DFT results

Crystal; Space group; Functional; Electron effective mass m* [m0]
PdTeO3; P21/m; r²SCAN+rVV10; 0.64